Calculated properties

Formula; Symmetry; Theory; Remark; Result; experimental value
orthorhombic ZrLaNaO₄; Pnma; r2SCAN meta-GGA; -; "density 5.37 g/cc; energy relative to the most stable decomposition products 31 meV per atom; atomization energy per atom 6.47 eV/atom"; -
Os3Al2B2; Cmmm; a learned potential, which relaxed it where DFT didn't; -; "volume of the structure optimised with an ML potential alone 11.27 Å³ per atom; energy of formation from structural optimisation using only a machine-learning force field -0.166 eV/atom; energy above the convex hull after relaxation with a machine-learned potential alone 199 meV per atom"; -
BaNb2WSe6; P-6; r2SCAN+rVV10; -; total magnetic moment per atom 0.00 μB per atom; -
LiZnBO3; C2/c; HSE06 hybrid DFT; -; theoretical bandgap 5.48 eV; -
monoclinic Ga₂Se₂S; Cc; HSE06 hybrid DFT; -; theoretical Eg^dir 2.72 eV; -
monoclinic magnesium fluoride; C2/m; r2SCAN, of the electrons alone, at long wavelengths; -; "RI 1.339; birefringence Δn 0.025"; MgF2 (P42/mnm): refractive index = 1.38 (at 500 nm), size of the birefringence = 0.012 (single crystal, green light, optically positive)
orthorhombic GaAu; Pnma; DFT (PBEsol); -; αK_T (PBEsol, 300 K) 5.41 MPa/K; -
orthorhombic Ag₂Sr; Imma; r2SCAN meta-GGA; -; ρ(300 K) for 8 nm × 8 nm wire from r2SCAN 22.7 μΩ cm; -
C15 Al₂Ca; Fd3̄m; anisotropic Eliashberg theory in r2SCAN; -; anisotropic Eliashberg Tc (r2SCAN) 0.0 K; -
triclinic H₃O₅LiS; P1; r2SCAN meta-GGA; without LO-TO splitting; highest optical phonon frequency at Γ 2928 cm-1; -
tetragonal Hg₂SrNa; P4/mmm; r2SCAN meta-GGA; -; total magnetic moment per atom 0.00 μB per atom; -
BaMg4P; Cmmm; r2SCAN meta-GGA; -; average volume per atom 25.9 Å³ per atom; -
SbTe2; P-3m1; r2SCAN+rVV10; -; "majority-minus-minority spin polarisation of the current 0.0 %; vF (rms) 6.55 10⁵ m/s; ħω_p (minimum over directions) 4.99 eV; resistivity × mean free path (ρλ) 14.1 10⁻¹⁶ Ω m²; ρ0λ along the optimal transport axis 12.8 10⁻¹⁶ Ω m²; (ρλ)_max (worst axis) 14.9 10⁻¹⁶ Ω m²"; -
RbLi2Re3O12; R-3; r2SCAN meta-GGA; -; enthalpy of formation -1.99 eV/atom; -
KSbP2S6; P21; r2SCAN+rVV10; -; enthalpy of formation -0.58 eV/atom; -
CaOsAsF; P4/nmm; r2SCAN meta-GGA; -; theoretical bandgap 0.00 eV; -